Calculated properties

- ordered PbS0.25Se0.5Te0.25 [P2/m], neutral Te on the Pb site (next to 1 S, 3 Se and 2 Te), 32-atom cell, chemical potentials of the pure elements: r²SCAN+rVV10 (remark: doubtful: the cells may differ in a second way, such as a distortion that only some of them made, so their differences needn't come from the stated change) ΔE_f 1.92 eV
- thorium iron germanide (ThFe2Ge2) [I4/mmm], (101) surface plane, slab thickness = 3.8 Å: HSE03 density of states N(E) averaged over approximately E_F ± 0.2 eV 0.406 states/eV per atom, spin polarization near E_F 24.63 %, maximum atom-resolved spin moment 2.804 Bohr magnetons
- Cd5S4Te [I-4m2]: HSE cell parameter a 4.270 Å, length of lattice vector c 29.90 Å, mass density 4.982 g cm⁻³, average nearest-neighbor distance 2.586 Å, shortest interatomic distance d_min 2.561 Å
- RuIr2Co intermetallic, (100)-oriented slab, ~8 Å slab cut parallel to the {110} planes of the tetragonal parent structure: HISS magnetization M 1.17 μB per atom
- B20 nickel monosilicide, Bi substituting for Ni, 1 in every 16 substituted: GGA-PBEsol substitutional energy 5.43 eV
- NiAs-type AlAs [P63/mmc], S substituting for As, 1 in 18: GGA-PBEsol (remark: doubtful) density of states N(E) averaged over approximately E_F ± 0.4 eV 0.170 states/eV per atom
- wolframite-type MgWO4 [P2/c], Mn substituting for Mg, 1 in 4: HSE (remark: doubtful: differences from other cells or methods may come from unequal k-meshes, smearings or other settings) maximum atom-resolved spin moment 4.357 Bohr magnetons
- As3Ca4La2O2 [I4/mmm], neutral H at an interstitial site, 44-atom cell, chemical potentials of the pure elements: r²SCAN ΔE_f -0.76 eV
- L12 FeNi3 [Pm-3m], Ge substituting for Ni, 1 in every 24 substituted: GGA-PBEsol density of states N(E) averaged over approximately E_F ± 0.4 eV 0.944 states/eV per atom, spin polarization near E_F -61.38 %, maximum atom-resolved spin moment 2.898 Bohr magnetons
- calcium ruthenium oxide (Ca6RuO8) [I4/mmm], neutral H at an interstitial site, 30-atom simulation cell: r²SCAN (remark: doubtful: the average over energy may be far from the value at the Fermi level itself, and can even change the other way) density of states N(E) averaged over approximately E_F ± 0.4 eV 0.117 states/eV per atom, spin polarization near E_F -84.76 %
- hafnium aluminum nitride (Hf3AlN) [Cmcm], Pb substituting for Hf (14-fold site), 1 in every 18 substituted: r²SCAN density of states N(E) averaged over approximately E_F ± 0.4 eV 0.501 states/eV per atom
- Ca2O6SbSc (010) surface [P2_1/c], slab thickness = 8.5 Å: LDA E_vac − E_VBM 6.34 eV
- Mn5ZnGa2 intermetallic [I4/mmm], (100) surface plane, slab thickness = 3.8 Å: GGA-PBEsol (remark: doubtful) surface energy 1.98 J/m2
- Au3Cu [Pm-3m], Ta substituting for Cu, 1 in 8: HSE12 density of states N(E) averaged over approximately E_F ± 0.4 eV 0.324 states/eV per atom
- Ti3Mo3Al2 intermetallic [R32]: LDA density of states N(E) averaged over approximately E_F ± 0.4 eV 1.103 states/eV per atom
- CaLaAgTe3 [P21/m], (001) surface, 9.5 Å film: GGA-PBEsol surface energy 0.30 J/m2